Calculated properties

RPBE gives the (100) surface of SrCdSbF in P4/nmm (8.9 Å film) an electron affinity (EA) of 1.98 eV.